1. ordered Zr0.5Ti0.5Au3 (C2/m): r2SCAN lattice constant a 8.708 Å, lattice constant b 4.331 Å, unit cell dimension c 8.621 Å
2. Pb5Sn3SSe7 (Pm), neutral selenium-on-lead antisite (site 2 of 5), 32-atom supercell, referenced to the pure elements: r2SCAN+SOC (remark: doubtful: it includes the strain energy of another functional's geometry) formation energy E_f 1.92 eV
3. (110) YScIrNi surface (F-43m), film thickness 11.6 Å: HISS density of electronic states g(E) within roughly 0.2 eV on either side of the Fermi level 0.457 states/eV per atom
4. BaSrAu4Al2Sn2 (Imma): r2SCAN (remark: doubtful: the k-mesh, or the interpolation on it, may be too coarse) lattice constant a 6.552 Å, lattice constant b 6.568 Å, unit cell dimension c 22.08 Å